Simulation summary

formula, symmetry, system, theory, remark, result
isolated neutral As–Tc atom pair, -, "lowest state found, E_int/Vnn, with Vnn the nuclear repulsion energy", scalar-relativistic r2SCAN, not checked against measurements; r2SCAN's free Tc atom has a configuration that isn't the lowest in CCSD(T), screening function of the repulsive pair potential at 1.6 Å 0.000571; screening function of the repulsive pair potential at 1.8 Å 2.45e-05; screening function of the repulsive pair potential at 2 Å -0.000220; screening function of the repulsive pair potential at 2.2 Å -0.000316
a regular Ga-O bond near the interface of amorphous SiO2 on β-Ga2O3(010), -, "1.5 Å into the β-Ga2O3 from interface 1, total charge 0, reaction: Ga-O + H2 → Ga-H + H-O", r2SCAN + harmonic transition-state theory, one path at one site in one model; only H's modes are counted; no tunnelling; not checked against measurements, "kf,H/kf,D at 125 °C 1.3; kf,H/kf,D at 400 °C 1.5; kinetic isotope effect on the reverse rate constant, kH/kD, at 125 °C 1.2; kinetic isotope effect on the reverse rate constant, kH/kD, at 400 °C 1.3"
cubic perovskite NbSrO3, -, geometry optimized at the r²SCAN level, LAK + Boltzmann transport with a constant mean free path, the same calculation in r2SCAN missed its lab check, apparent Hall density at T = 295 K based on the magnitude of the average RH 2.02 ×10²² cm⁻³; 295 K Hall mobility per nm of MFP 2.09 cm²/Vs
bare Mo(110), -, "reaction SiMe3(NHSiMe3) → C6H18NSi2* + H* (by C-H scission; SiMe3(NHSiMe3) = hexamethyldisilazane), 1.12 nm² cell", rev-vdW-DF2//r2SCAN+rVV10, r2SCAN+rVV10 missed its lab check on barriers, reaction barrier from the adsorbed state 0.39 eV; ΔETS (vs. separated reactants) -0.48 eV
monoclinic P21/c Hf0.5Zr0.5O2 with 3.12% cation-site Sr doping and 1.56% of O sites vacant for charge compensation, -, "in-plane cell vectors of the polar phase's (001) plane scaled by -3% biaxial strain, own orientation of lowest energy, one special quasi-random Zr16Hf15SrO63 cell", r2SCAN, not checked against measurements, "one third of the trace of the static dielectric tensor at fixed strain 17.9; zero-frequency out-of-plane permittivity, strain-clamped, with the long axis along the film normal and an in-plane twofold axis 15.7; tr(ε∞)/3 4.70; lowest principal low-frequency permittivity at constant strain, electronic plus ionic 15.3; intermediate principal clamped static permittivity ε^S 18.9; highest principal static k value at fixed strain 19.6"
antipolar Pbca ZrO2 co-doped with 3.12% Y and 3.12% Ga on the cation sublattice and charge-compensated by 1.56% vacancies on the O sublattice, -, "no applied stress, one SQS realization with cell contents Zr30YGaO63", HSE06 on r2SCAN+rVV10 geometries, not checked against measurements, "energy difference from the polar Pca2_1 phase, E − E(Pca2_1) -5.1 meV per formula unit"
clean (100) surface of MgO, -, "reaction Mg* + NbF5(g) → [1 Nb in Mg's place, with 3 F adsorbed]* + MgF2(g) at a top Mg atom (originally bonded to 5 O), cell area 1.41 nm²", r2SCAN+rVV10, not checked against measurements, reaction energy ΔE of the surface conversion 0.21 eV
a-Si2N2O, -, "reaction Si-N + H2O → Si-OH + H-N of one molecule with one Si-N bond, a single typical 1.75 Å bond between the attacked Si (bound to 4 N) and the leaving N (bound to 3 Si, angles to the bond 90° and 151°)", r2SCAN+rVV10, this method missed its lab check on reaction energies; a learned potential made the glass, "ΔG_rxn (25 °C, each gas at 1 bar) 1.39 eV; ΔG_rxn (400 °C, each gas at 1 bar) 2.04 eV; ΔG_rxn (900 °C, each gas at 1 bar) 2.87 eV"
an O vacancy with added H near the interface of SiO2 on the polar faces of GaN, -, "0.7 Å into the amorphous SiO2 from interface 1, the Ga face, (0001), of GaN against SiO2", HSE06, one site in one model; the passivant doesn't stay bonded at the defect, "integrated spin density in charge state +3 0.00 μ_B; distance from the H atom to its nearest bonded neighbor, O, in the +3 charge state 0.970 Å; intrinsic atomic orbital (IAO) partial charge of H in charge state +3 0.42 e"
amorphous SiO2 film surface with an areal OH density of 4.1/nm², -, "reaction [C4H12NSi]* + Ru(chd)(CO)3 → [C4H12NSi]Ru(chd)(CO)2* + CO (Ru(chd)(CO)3 = tricarbonyl(1,3-cyclohexadiene)ruthenium) at a full inhibitor layer of bis(dimethylamino)dimethylsilane (bound by SiMe2(NMe2)2 + H* → SiC4H12N* + C2H7N; 2.1 per nm²), less one molecule per cell,, lateral cell area 1.45 nm², under 10 Pa of gas", transition-state theory on optB88-vdW//r2SCAN+rVV10, not checked against measurements; an unconfirmed saddle; one patch of a glass that a learned potential made; the reference layer relaxed to a lower form; the slab has a lower form; with estimated vibrations, "log10 of the net turnover frequency in s⁻¹ at 150 °C, neglecting competing reactions -13.6; log10 of the net turnover frequency in s⁻¹ at 250 °C, neglecting competing reactions -11.0; log10 of the net turnover frequency in s⁻¹ at 350 °C, neglecting competing reactions -9.2"
gaseous SiF(OMe)3, -, name: fluorotrimethoxysilane, r2SCAN-D4//ωB97X-D3(BJ), not checked against measurements, vertical ionisation energy (VIE) 9.92 eV; adiabatic ionization energy (AIE) 9.46 eV
amorphous In-Ga-Zn oxide (In:Ga:Zn = 2:2:1), -, "In atom (with a share of the trapped electrons; neighbours O at 2.11, 2.13 and 2.18 Å; nearest metal In at 2.87 Å; 6.32 Å from the defect) at interstitial H (charge -1; as a hydroxyl; nearest metals Ga at 2.6 Å, In at 2.6 Å, Ga at 2.6 Å, In at 2.7 Å and Ga at 3.1 Å)", LAK ΔSCF on r2SCAN geometries, "not checked against measurements; a learned potential made the glass; it may ionize in a larger cell; metals trap two of the electrons, and in HSE06 such forms are almost never as stable as charge +1; without the cell's charged background, about 0.2 eV higher per unit of positive charge", "In 3d chemical shift in binding energy, referenced to the average of all In sites in the defect-free film -0.70 eV"
NH2 adsorbate on a substrate-free WS2 monolayer, -, "molecular adsorption, coverage 0.72 nm⁻²", r2SCAN+rVV10, -, net Bader charge of the adsorbate -0.02 e; adsorbate-induced shift of the vacuum level -0.15 eV; unsigned net spin moment of the adsorbate by Hirshfeld population analysis 0.92 μ_B
"AlN(10-10), outermost Al atoms each bonded to one OH, outermost N atoms each bonded to one H", -, "reaction O-H* + HfCl4 → O-HfCl3* + HCl (first ligand exchange), surface supercell of 0.93 nm²", HSE06-D3(BJ)//r2SCAN+rVV10, r2SCAN+rVV10 missed its lab check on barriers; a lower path may exist, energy barrier measured from the adsorbed state 1.29 eV; relative energy of the transition state (zero = separated reactants) -1.30 eV
"In-Ga-Zn oxide (amorphous, 1:1:2 metal atomic ratio)", -, "O atom (bonded to 2 In and 2 Zn; 2.75 Å from the defect) at an O vacancy holding one H (charge +1; as H on metal; the missing O was bonded to 1 In and 2 Zn; nearest metals Zn at 1.8 Å, Zn at 1.9 Å, In at 2.8 Å, Zn at 2.8 Å and Zn at 3.3 Å)", r2SCAN, "such values missed their lab check; a learned potential made the glass; the sign means little, as η is near 1", C_Q (e²qQ/h) of ¹⁷O -2.87 MHz; asymmetry parameter η of the electric field gradient tensor 0.95
bare alpha-Al2O3 (0001), -, "surface O atom (bonded to 2 Al, and to Si of the adsorbate; 0.2 Å above the adsorbate-free surface's top heavy atom; one of 3 alike) beside reacted SiH2I2 (split into SiH (on O), H (on Al) and 2 × I (on Al)), coverage = 0.73/nm2", r2SCAN on r2SCAN+rVV10 geometries, other products may be lower, Bader charge on O in the ground state -1.67 e; Bader charge of O with the core hole (hole charge included) -0.96 e; initial-state O 1s CLS range over like atoms (max − min) 0.19 eV
"Pca2₁ ZrO2 with 18.8% Dy on cation sites, compensated by vacancies on 4.69% of O sites", -, "at zero stress, single quasirandom Zr26Dy6O61 supercell without domain walls, tensor axes: 1 long axis, 3 along P (P = 0 in fluorite)", r2SCAN, not checked against measurements; the polar phase is strongly distorted; a more distorted form of the stress-free polar phase is lower, elastic constant C44 64 GPa; elastic constant C55 53 GPa; elastic constant C66 73 GPa
germanium, No. 227, "Si substituting for Ge at the (111) coherent twin boundary, q = 0", r2SCAN (VASP), not checked against measurements; no larger than its uncertainty, "change in fault energy per 1% of sites, estimated for a dilute random solid solution -0.2 mJ/m²"
"amorphous Si36N22C28H54 (SiCN:H, [H] = 39 at.%)", -, "one H2 molecule, bottleneck of one cell, centre to nearest atom in the undisturbed glass: 2.11 Å, closest contact: H–H 1.90 Å, transition state", r2SCAN+rVV10, "the glass is a bond-switching model; what the saddle joins is unconfirmed; the top is approximate, as no saddle converged", harmonic wavenumber ν̃ of the highest-frequency guest mode in a rigid glass matrix 4370 cm-1; harmonic wavenumber ν̃ of the 2nd highest guest mode in a rigid glass matrix 490 cm-1; 3rd highest harmonic vibrational wavenumber of the guest in the rigid glass 290 cm-1; 4th highest harmonic normal-mode frequency of the gas species with the glass network fixed 260 cm-1
monoclinic P21/c Hf0.5Zr0.5O2 with 6.25% cation-site Sc doping and 1.56% of O sites vacant for charge compensation, -, "in-plane cell vectors of the polar phase's (111) plane scaled by -1% biaxial strain, own orientation of lowest energy, one special quasi-random Hf15Zr15Sc2O63 cell", r2SCAN+rVV10, not checked against measurements; the monoclinic phase is strongly distorted, "energy difference from the polar Pca2_1 film, E − E_film(Pca2_1) 27.3 meV per formula unit"
isolated neutral Cu–Se atom pair, -, "b = 0 trajectory on the lowest electronic state found, as a function of relative translational energy", scalar-relativistic Hartree-Fock, not checked against measurements, apsis of the collision at 1000 eV 0.575 Å; apsis of the collision at 3000 eV 0.3999 Å
aqueous cleavage of the Si-N bond of Si(SiH3)2(NH2)-NHSiH3 (a cluster model of silicon-rich nitride) by acid hydrolysis with H3O⁺, -, "explicit solvation by 3 further H2O, 1 mol dm⁻³ etchant, by an associative mechanism", r2SCAN-D4/SMD//B3LYP-D4, this method missed its lab check; the change with temperature is unreliable; ωB97M-V's Si-N barriers are far below those from measured etch rates, decadic logarithm of the Eyring–Polanyi rate per bond in s⁻¹ at 80 °C with etchant at 1 mol dm⁻³ 9.2; decadic logarithm of the Eyring–Polanyi rate per bond in s⁻¹ at 160 °C with etchant at 1 mol dm⁻³ 7.9
reaction of the F⁻ anion with Ge(OH)3–OGe(OH)3 (model compound for GeO2) that cleaves the Ge–O linkage in water, -, "explicit solvation by 3 further H2O, 1 mol dm⁻³ etchant, by an associative mechanism", ωB97M-V/C-PCM//B3LYP-D4, this method missed its lab check, largest free energy barrier at 25 °C measured from the reactants or any preceding minimum 62.3 kJ/mol; decadic logarithm of the Eyring–Polanyi rate per bond in s⁻¹ at 25 °C with etchant at 1 mol dm⁻³ 1.9
rs-Zn0.67Mg0.33O with 8.33 cation% Be, -, "no applied stress, one SQS realization with cell contents Zn28Mg16Be4O48", r2SCAN+rVV10, not checked against measurements, unit-cell dimension a 4.221 Å
HfO2 with the monoclinic P21/c crystal structure, -, "in-plane lattice fixed to the polar phase's (011) plane at -2% biaxial strain, most stable orientation of this phase", PBEsol, not checked against measurements, "energy difference from the polar Pca2_1 film, E − E_film(Pca2_1) -51.7 meV per formula unit"
IrCl3* + Zn* → IrCl2* + ZnCl* step on the (111) surface of Ir, -, -, harmonic transition-state theory on optB88-vdW//rev-vdW-DF2, "the same calculation in rev-vdW-DF2 missed its lab check on barriers; the saddle is only one stage's, and another may be higher; DFT didn't follow the whole path", "200 °C forward rate constant per site at unit coverages, log10(k/s⁻¹) 12.1; 300 °C forward rate constant per site at unit coverages, log10(k/s⁻¹) 12.2; 400 °C forward rate constant per site at unit coverages, log10(k/s⁻¹) 12.2"
coincidence interface of Si-terminated CoSi2(111) with Ru(0001), -, "domain matching at 7:13 surface unit cells, 5.2° twist, Ru carrying strains of 2% and 2%", r2SCAN, not checked against measurements; an idealized interface, "W_sep for cleavage within the CoSi2, interfacial CoSi2 layer left on the interface 3.13 J/m^2"
the reaction CH3CH2CH2CH2* → CH3CH2CH2CH* + H* on W(110), -, -, rev-vdW-DF2, not checked against measurements, ΔrE for separately adsorbed species -0.54 eV
zinc-blende Ge0.5Si0.5, -, "niobium substitutional on silicon, ordered structure, charge state -1, 2 unpaired electrons, free-carrier scattering neglected", r2SCAN + T-matrix and Boltzmann transport, "this method missed its lab check on dopants that give free carriers; leaves out scattering by the defect's spin or reorientation; the real, disordered material conducts heat much less well", defect concentration for a 10% reduction in lattice thermal conductivity at 300 K 1.5e+18 cm^-3; defect concentration for a 50% reduction in lattice thermal conductivity at 300 K 3.1e+19 cm^-3
a shorted capacitor of tetragonal (P4mm) PbTiO3 (001) between V(001) electrodes, -, "17 cation planes thick, ending in TiO2, bcc V strained to fit the film, abrupt single-domain model, at the interface that the polarization points toward", r2SCAN+rVV10, not checked against measurements; the electrode is strained by up to 7.9%, vertical distance between the outermost film cations and the electrode's surface plane 1.89 Å; corrugation of the electrode plane nearest the film 0.00 Å; area-normalized Bader charge of the adjacent half-electrode 3.14 e/nm²; mean Bader charge q_Bader of the film's outermost O -1.30 e; maximum height of the film's O atoms above its outermost cation plane -0.10 Å
a-TiSi2O6, -, "one H2 molecule, diffusion-path bottleneck for a single cell, surrounding ring of 2 Ti, 4 Si and 6 O, nearest atom of the undisturbed glass 1.94 Å from the centre, closest gas–glass pair H–O at 2.26 Å, evaluated at the transition state", r2SCAN+rVV10, a learned potential made the glass, harmonic wavenumber ν̃ of the highest-frequency guest mode in a rigid glass matrix 4430 cm-1; harmonic wavenumber ν̃ of the 2nd highest guest mode in a rigid glass matrix 680 cm-1; 3rd highest harmonic vibrational wavenumber of the guest in the rigid glass 480 cm-1; 4th highest harmonic normal-mode frequency of the gas species with the glass network fixed 380 cm-1; 5th highest harmonic normal-mode frequency of the gas species with the glass network fixed 280 cm-1
"initially bare Si(100), with buckled dimers (p(2×2)), after adsorbing 1.7 Cl per nm²", -, 1.18 nm² cell, HSE06//r2SCAN+rVV10, r2SCAN+rVV10 missed its lab check on level shifts, "ΔV_vac relative to the unmodified surface, referenced to the bulk-like potential in the slab interior 0.28 eV"